rev-vdW-DF2//r2SCAN+rVV10 gives the reaction O(surface) + 1/2 S2(g) → S(surface) + 1/2 O2(g) on initially bare rutile TiO2(110), after replacing 5.2 O per nm² by S (1.15 nm² cell) (remark: not checked against measurements; sensitive to the slab's thickness) an average ΔE of reaction over the coverage range from zero to the present coverage of 2.29 eV.
DFT (r2SCAN) gives a-Ga-Zn-O (Ga:Zn = 2:1) containing an Cl_i defect (remark: a learned potential made the glass; not checked against measurements; a lower hop is often missed; one hop doesn't show how mobile it is) a standard deviation over sites of the lowest single-hop barrier for Cl migration, charge -1 of 0.28 eV.
r2SCAN+rVV10 predicts that the band of the Si-O stretch of OH bonded to Hf and Si (mixed with the motion of the slab's own bonds; bend of OH bonded to Si; 2 modes per cell) at the reacting site after the step O-HfCl3* + N2H4 → O-HfCl2(NHNH2)* + HCl (earlier: HfCl4 binds at O-H and loses Cl as HCl) on hydroxylated α-cristobalite SiO2(101) (single silanols, 4.9 OH/nm²) (A_cell = 1.6 nm²) (remark: such values missed their lab check in r2SCAN+rVV10; the product may have lower forms; less sure, as it couples to atoms that were held) has a harmonic frequency ω of the band's lowest-frequency mode of 833 cm^-1, a maximum harmonic wavenumber among the band's modes of 843 cm^-1, a vibrational wavenumber (harmonic, probing field normal to the surface) of 843 cm^-1 and a harmonic wavenumber for an electric field parallel to the surface of 834 cm^-1.
HISS predicts that antimony on the yttrium site (Sb_Y) in cubic yttrium oxide (Ia-3, no. 206) (Y site, CN = 6 (O), d_avg = 2.28 Å, M = 0 μB (q = +2), 1 μB (q = +1)) (remark: one charge is never the lowest (negative U)) has a mass-weighted displacement ΔQ between charge states +2 and +1 of 2.32 amu^½ Å and a largest atomic displacement between the +2 and +1 charge states of 0.28 angstrom.
hybrid DFT (HSE06) predicts that As on Si's site next to B on C's site in 4H-SiC (P63mc) (in its lowest form at each charge) (remark: not checked against measurements) has a P_min (q = +1, E_F at VBM), lowest principal value of the elastic dipole tensor P_ij (P > 0 for expansion) of 5.0 eV, a middle principal elastic dipole moment at charge +1, Fermi level at VBM (sign convention: positive expands the crystal) of 9.4 eV and a highest principal component of the elastic dipole tensor, P_max (charge state +1, Fermi level at the valence band maximum, positive for expansion of the host) of 13.6 eV.
LC-ωPBE-D3(BJ)/SMD//B3LYP-D4 gives Ge–O bond cleavage in Ge(OH)F2-OSiH3 (a cluster model of SiGe oxide) by HF and H3O⁺ in aqueous solution (1 M pre-complexed etchant, +3 explicit H2O, associative route, alternative to the lowest route found) (remark: this method missed its lab check; rough, as a constrained structure stands in for a saddle) an activation free energy at 25 °C (largest rise from the reactants or any earlier minimum) of 48.8 kJ mol⁻¹.
RPBE at r2SCAN's lattice predicts that As on Ga's site next to Be on Ga's site in zinc-blende GaAs (F-43m) (charge 0, Cs symmetry, local vibrational mode: the highest of 3) has a harmonic vibrational frequency (64-site supercell, single k-point) of 500 cm^-1.
r2SCAN+rVV10 predicts that the reaction Si-C + H2S → Si-SH + H-C of one molecule with one Si-C bond in H-containing amorphous SiOCN (11 at.% H, simulated as Si40O40N18C10H14) (one 1.98 Å Si–C bond selected for low transition-state and low product energies, attacked Si with 2 O, 1 N and 1 C neighbours, leaving C with 2 H and 2 Si neighbours at 97°, 109° and 140° to the bond) (remark: this method missed its lab check on reaction energies; the glass is a bond-switching model; includes a lasting rearrangement of the glass) has a ΔE_rxn (vs. free molecule + empty glass, negative = favourable) of -2.49 eV.